- Heusler LiAg$_2$In (space group Fm-3m), (110)-oriented single crystal, current in the (110) plane at 90° to [1-10], completely diffuse boundary scattering at the surfaces: r2SCAN + a Boltzmann size-effect model (remark: not checked against measurements; its bulk resistivity comes from a calculation that missed its lab check) electrical resistivity at T = 295 K for a square cross-section interconnect line with 5 nm width 26.7 μΩ cm, electrical resistivity at T = 295 K for a square cross-section interconnect line with 10 nm width 17.0 μΩ cm, electrical resistivity at T = 295 K for a square cross-section interconnect line with 20 nm width 12.1 μΩ cm
- amorphous In-Ga-Zn oxide (In:Ga:Zn = 1:1:2), O atom (bonded to 1 Ga and 3 Zn; 3.19 Å from the defect) at interstitial H (charge -1; as H on metal; nearest metals Zn at 1.7 Å, In at 2.1 Å, Zn at 2.3 Å, Ga at 2.6 Å and In at 3.2 Å): r²SCAN (remark: not checked against measurements; a learned potential made the glass; usually not the lowest form at this charge; without the cell's charged background, about 0.2 eV higher per unit of positive charge; with the core hole its sign may differ) initial-state contribution to the O 1s binding energy shift from the average over O atoms in the defect-free film -0.16 eV, initial-state O 1s core-level binding energy shift relative to the same atom in the defect-free structure -0.07 eV
- amorphous Si3N4 with 4.3 NH2 and 4.3 NH per nm², reaction Mo(CO)6 → MoC6O6(NH2)* (in which the surface's Si-N bond parts, with what it took from the surface in brackets) at a full inhibitor layer of CF3COOH (bound by CF3COOH + NH2* → C2O2F3* + NH3; 3.4 per nm²), less one molecule per cell,, 1.16 nm² cell: HSE06-D3(BJ)//r2SCAN+rVV10 (remark: not checked against measurements; its edge-sharing tetrahedra may be unusually reactive; one patch of a glass that a learned potential made; the slab has a lower form) saddle-point energy relative to the isolated reactants 1.63 eV, surface reaction barrier starting from the adsorbed state 2.29 eV, shift of the transition-state energy by the inhibitor, inhibited less uninhibited surface, each at its best site 0.75 eV, energy change of reaction from isolated reactants to adsorbed products -0.18 eV
- W on Ga's site near the interface of amorphous Al2O3 on amorphous InGa3Zn2O8, 0.6 Å into the amorphous InGa3Zn2O8 from interface 1: HISS (remark: one site in one model; one charge is only metastable; the glass itself may hold the carrier; includes a wider rearrangement of the stack; the same calculation in HSE06 missed its lab check) defect level (+3/+2) above E$_V$ of a-InGa$_3$Zn$_2$O$_8$ 3.95 eV, defect level (+3/+1) above E$_V$ of a-InGa$_3$Zn$_2$O$_8$ 3.91 eV, defect level (+2/+1) above E$_V$ of a-InGa$_3$Zn$_2$O$_8$ 3.86 eV